hydrogenated a-SiCN containing 39 atom % H (Si36N22C28H54 supercell), reaction Si-N + HF → Si-F + H-N of one molecule with one Si-N bond, at one 1.73 Å bond picked as typical, with the attacked Si bonded to 1 H and 3 N, and the leaving N to 3 Si at angles of 100° and 131° to the bond, with the molecule beside it, before it reacts | r2SCAN+rVV10 (remark: the glass is a bond-switching model) | net Bader charge of the silicon atom under attack 2.99 e | Bader charge of the leaving nitrogen -2.30 e | Bader charge q of the F from the incoming molecule -0.80 e | atoms-in-molecules (AIM) net charge of the transferred hydrogen 0.71 e
amorphous SiOCN network in which 11% of the atoms are hydrogen (simulation cell Si40O40N18C10H14), reaction Si-O + H2 → Si-H + H-O of one molecule with one Si-O bond, at one 1.63 Å bond picked as typical, with the attacked Si bonded to 2 O, 1 N and 1 C, and the leaving O to 2 Si at an angle of 126° to the bond, with the molecule beside it, before it reacts | r2SCAN+rVV10 (remark: the glass is a bond-switching model) | net Bader charge of the silicon atom under attack 3.05 e | Bader charge of the leaving oxygen -1.64 e | Bader charge on the attacking H atom of the molecule -0.02 e | atoms-in-molecules (AIM) net charge of the transferred hydrogen 0.03 e
porous organosilica glass (SiCOH) with Me/Si = 2/3 (simulation cell: Si27C18O45H54), reaction Si-CH3 + NH3 → Si-NH2 + CH4 of one molecule with one Si-CH3 bond, one representative site, still adsorbate-free, r(Si–C) = 1.84 Å, first shell of attacked Si: 3 O + 1 C, of leaving C: 3 H + 1 Si, at 109°, 111° and 112° from the C–Si bond | r2SCAN+rVV10 (remark: the glass is a bond-switching model) | net Bader charge of the silicon atom under attack 3.15 e | Bader charge of the leaving carbon -0.76 e
amorphous silicon oxycarbide with 9% C and no H (modelled as Si42C10O64), reaction Si-C + H2O → Si-OH + H-C of one molecule with one Si-C bond, at one 1.89 Å bond picked as typical, with the attacked Si bonded to 2 O and 2 C, and the leaving C to 4 Si at angles of 84°, 103° and 112° to the bond, with the molecule beside it, before it reacts | r2SCAN+rVV10 (remark: the glass is a bond-switching model) | net Bader charge of the silicon atom under attack 3.01 e | Bader charge of the leaving carbon -2.69 e | Bader charge q of the O from the incoming molecule -1.30 e | atoms-in-molecules (AIM) net charge of the transferred hydrogen 0.64 e
non-crystalline SiO2, reaction Si-O + HBr → Si-Br + H-O of one molecule with one Si-O bond, at one 1.62 Å bond picked for a low product, with the attacked Si bonded to 4 O, and the leaving O to 2 Si at an angle of 143° to the bond, before the molecule comes | r2SCAN+rVV10 (remark: a learned potential made the glass) | net Bader charge of the silicon atom under attack 3.26 e | Bader charge of the leaving oxygen -1.62 e
non-crystalline Si2N2O, reaction Si-N + NH3 → Si-NH2 + H-N of one molecule with one Si-N bond, transition-state structure, one representative bond of initial length 1.75 Å between the attacked Si (bound to 4 N) and the departing N (bound to 3 Si, at 90° and 151° to the bond) | r2SCAN+rVV10 (remark: a learned potential made the glass; other bonds change too; the highest of 2 saddles; leaves out any barrier to the bond's final parting) | net Bader charge of the silicon atom under attack 3.12 e | Bader charge of the leaving nitrogen -2.14 e | Bader charge q of the N from the incoming molecule -1.53 e | atoms-in-molecules (AIM) net charge of the transferred hydrogen 0.49 e
silicon-rich hydrogenated amorphous silicon nitride (SiN:H) with 13% H (modelled as Si52N56H16), reaction Si-N + H2O → Si-OH + H-N of one molecule with one Si-N bond, at one 1.73 Å bond picked as typical, with the attacked Si bonded to 1 H, 2 N and 1 Si, and the leaving N to 3 Si at angles of 108° and 127° to the bond, at the transition state | r2SCAN+rVV10 (remark: the glass is a bond-switching model; the attacked bond doesn't fully break) | net Bader charge of the silicon atom under attack 1.89 e | Bader charge of the leaving nitrogen -2.20 e | Bader charge q of the O from the incoming molecule -1.42 e | atoms-in-molecules (AIM) net charge of the transferred hydrogen 0.59 e